{"compound": "B4 MgSe", "system": "Znᵢ defect", "method": "the study of a defect in DD-RSH-CAM (with r²SCAN+rVV10's lattice and size correction)", "defect's donor level by DD-RSH-CAM, below the conduction-band bottom [eV]": 1.55, "defect's deepest level by DD-RSH-CAM, from the nearer band edge [eV]": 2.06}
{"compound": "4H-ZnS", "system": "Nᵢ defect", "method": "the study of a defect in DD-RSH-CAM (with r²SCAN's lattice and size correction)", "defect's donor level by DD-RSH-CAM, below the conduction-band bottom [eV]": 2.46, "defect's acceptor level by DD-RSH-CAM, above the valence-band top [eV]": 2.67, "defect's deepest level by DD-RSH-CAM, from the nearer band edge [eV]": 1.66}